We ran PET-OMat-S (machine-learned potential) on MnVSb$_{2}$ in P$\bar{3}$m1, #164 and found that its lowest optical phonon frequency at Γ (imaginary shown as negative) is 125.9 cm^-1.

When rock-salt TiN in Fm-3m (-1.5% biaxial strain in the (110) plane) is calculated with GGA-PBE, the lowest optical phonon frequency at Γ (imaginary shown as negative) is 513.0 cm^-1.

We ran PET-OMat-S (machine-learned potential) on AuLiI2 in R3m and found that its lowest optical phonon frequency at Γ (imaginary shown as negative) is 17.39 cm^-1.

We ran PBE+D3(BJ) on WMoSe$_{2}$Te$_{2}$ in P3m1, #156 (uniaxial strain ∥ [1$\bar{1}$00]: -2.4%) and found that its lowest optical phonon frequency at Γ (imaginary shown as negative) is 29.04 cm^-1.

When WGeSi in I4mm is calculated with r²SCAN, the lowest optical phonon frequency at Γ (imaginary shown as negative) is 184.6 cm^-1.

When BaGeCO in P3m1, #156 is calculated with MACE-MPA-0+D3(BJ) (machine-learned potential), the lowest optical phonon frequency at Γ (imaginary shown as negative) is 81.89 cm^-1.

When InGaAsP in Pmn2$_{1}$, #31 is calculated with PET-OMat-S (machine-learned potential), the lowest optical phonon frequency at Γ (imaginary shown as negative) is 61.91 cm^-1.

When hcp Ag in P63/mmc (+3% biaxial strain in the (0001) plane) is calculated with PET-OMat-S (machine-learned potential), the lowest optical phonon frequency at Γ (imaginary shown as negative) is 67.95 cm^-1.

When rutile TiO$_{2}$ in P4$_{2}$/mnm, #136 is calculated with GGA-PBEsol (remark: doubtful), the lowest optical phonon frequency at Γ (imaginary shown as negative) is 84.01 cm^-1.

We ran r²SCAN on Si$_{2}$CGe in I$\bar{4}$2d, #122 ((001) in-plane biaxial strain of +2%) and found that its lowest optical phonon frequency at Γ (imaginary shown as negative) is 164.1 cm^-1.

When an isolated sheet of BSb (under an in-plane biaxial strain of -1%) is calculated with GGA-PBE, the lowest optical phonon frequency at Γ (imaginary shown as negative) is 71.59 cm^-1.

We ran GGA-PBE on wurtzite InAs ((0001) in-plane biaxial strain of +1%) and found that its lowest optical phonon frequency at Γ (imaginary shown as negative) is 39.99 cm^-1.

When SrHfSb$_{2}$Se$_{2}$ in P4mm, #99 is calculated with PET-OMat-S (machine-learned potential), the lowest optical phonon frequency at Γ (imaginary shown as negative) is -37.35 cm^-1.

We ran GGA-PBE on Na$_{2}$HgO$_{2}$ in I4/mmm, #139 ((001) in-plane biaxial strain of +2.4%, no out-of-plane cell relaxation) and found that its lowest optical phonon frequency at Γ (imaginary shown as negative) is 102.0 cm^-1, its ε$_{∞}$ (isotropic average) is 3.518 and its direction-averaged n(0) is 1.876.

We ran rev-vdW-DF2 on monoclinic InSe in C2/m, #12 and found that its lowest optical phonon frequency at Γ (imaginary shown as negative) is 51.62 cm^-1.

We ran CHGNet 0.3.0 (machine-learned potential) on SrTiO$_{3}$ in P4mm, #99 and found that its lowest optical phonon frequency at Γ (imaginary shown as negative) is 90.68 cm^-1.